{"compound": "P21/c Hf0.5Zr0.5O2 co-doped with 3.12% La on the cation sublattice and 1.56% H on the anion sublattice", "system": "zero stress, one Zr16Hf15LaO63H special quasirandom structure (SQS)", "method": "HSE06", "remark": "not checked against measurements", "orientationally averaged ε_∞": 4.40}
{"compound": "the gas-phase dissociative ionization e⁻ + Ti(NMe2)3(SMe) → Ti(NMe2)2(SMe)⁺ (rearranged) + NMe2 + 2 e⁻", "method": "ωB97M-V//ωB97X-D3(BJ)", "remark": "not checked against measurements", "thermodynamic threshold (T = 0 K) [eV]": 9.47}
{"compound": "the gas-phase silylation WBr5 + SiH2Cl2 → W(SiHCl2)Br4 + HBr", "method": "ωB97X-D3(BJ)", "remark": "an atom bridges the metal and another atom in the product", "length of the newly formed W–Si bond in the first product [Å]": 2.49, "W-Si Mayer BO (bond formed, product 1)": 0.84, "net atomic charge of W in the first product by Hirshfeld partitioning [e]": 0.27}
{"compound": "a-In-Ga-O (cation ratio In:Ga = 1:5)", "system": "O atom (bonded to 3 In and 1 Ga; 3.98 Å from the defect) at interstitial H (charge -1; as H on metal; nearest metals Ga at 1.6 Å, In at 2.1 Å, Ga at 3.0 Å, Ga at 3.0 Å and Ga at 3.3 Å)", "method": "r2SCAN", "remark": "such values missed their lab check; a learned potential made the glass; usually not the lowest form at this charge", "¹⁷O quadrupolar coupling constant C_Q [MHz]": -3.76, "quadrupolar asymmetry parameter η_Q": 0.38}